formula, space group, case, functional, remark, γ_surf [J m-2]
V3CoBe3B2, P-62m, "(11-20) surface, no spin", r2SCAN, -, 3.16
monoclinic Cs₄Te₂Se₃S (100), Pm, -, r2SCAN+rVV10, -, 0.31
orthorhombic Ti₃Re₆Al (100), Amm2, -, PBEsol, -, 3.07
Cu2HgSiTe4, I-4, (110) surface, r2SCAN, may be polar, 0.36
Tl2NiAs4Se8, P-1, "(01-1) surface, no spin", r2SCAN+rVV10, -, 0.31
D024 ZrPd₃ (20-21), -, -, r2SCAN+rVV10, -, 2.31
trigonal CsScP₂S₆ (0001), P312, -, r2SCAN+rVV10, -, 0.24
Si16BC14N, Pmm2, (041) surface, r2SCAN, may be polar, 3.55
rhombohedral Ca₂Rh₃In (10-11), R-3m, -, r2SCAN, -, 1.26
In9O8, Fm-3m, (111) surface, r2SCAN, -, 0.53
triclinic Al₂H₃F₃ (011), P1, -, r2SCAN, -, 0.71
ReIr, P-6m2, (0001) surface, r2SCAN, -, 2.98